First-principles data

| Compound | Symmetry | Theory | Shear modulus [GPa] | Young's modulus [GPa] | Poisson ratio | Density [g/cm³] | Hydrostatic bulk modulus [GPa] | Universal anisotropy index | experiment |
|---|---|---|---|---|---|---|---|---|---|
| Sc3TaO7 | Cmcm | DFT (r2SCAN) | 99.5 | 254 | 0.27 | 5.64 | 187 | 0.24 | - |
| In8AgMg2 | P4/mmm, no. 123 | DFT (r2SCAN) | 7.1 | 20.3 | 0.43 | 6.65 | 46.4 | 1.2 | - |
| YLaO3 | Imma, no. 74 | DFT (r2SCAN) | 59.9 | 157 | 0.31 | 5.92 | 132 | 0.26 | - |
| Al2Mn | Cmcm, no. 63 | DFT (r2SCAN) | 83.4 | 196 | 0.18 | 4.27 | 101 | 0.32 | - |
| Y2C | P-3m1 | r²SCAN+rVV10 | 25.4 | 67.1 | 0.32 | 4.52 | 61.9 | 5.0 | - |
| Tl2Te3 | C2/c, no. 15 | r²SCAN+rVV10 | 10.6 | 28.1 | 0.32 | 7.88 | 25.5 | 0.59 | Tl2Te3 (monoclinic, Cc): density = 7.988 g/cm³ (X-ray density, X-ray diffraction) |
| Zn11NiHf | C2/m, no. 12 | DFT (r2SCAN) | 61.9 | 157 | 0.27 | 8.67 | 115 | 0.28 | - |
| NiAs-type ZrTe | - | DFT (r2SCAN) | 56.8 | 143 | 0.26 | 7.53 | 96.8 | 2.1 | - |
| NbCoNi4 | F-43m | DFT (r2SCAN) | 118 | 302 | 0.27 | 9.10 | 223 | 0.12 | - |
| Y4RhGa12 | Im-3m | DFT (r2SCAN) | 58.3 | 144 | 0.23 | 6.86 | 89.0 | 0.00 | - |
| Ta2Li16ON8 | R-3, no. 148 | DFT (r2SCAN) | 68.1 | 162 | 0.19 | 3.87 | 87.4 | 0.59 | - |
| Ba3BiSb | P21/c | r²SCAN+rVV10 | 10.6 | 27.6 | 0.30 | 5.47 | 20.2 | 3.3 | - |
| DyLiSe2 | R-3m, no. 166 | DFT (r2SCAN) | 27.3 | 68.1 | 0.25 | 5.89 | 43.8 | 0.64 | - |
| Ag5IrCa6 | Cmmm, no. 65 | DFT (r2SCAN) | 17.1 | 45.5 | 0.33 | 5.63 | 45.1 | 1.1 | - |
| Ni4CoV3 | I4/mmm, no. 139 | DFT (r2SCAN) | 101 | 262 | 0.30 | 8.21 | 220 | 2.3 | - |
| Ga2Sc6C | Fm-3m, no. 225 | DFT (r2SCAN) | 57.2 | 139 | 0.21 | 4.01 | 79.9 | 0.27 | - |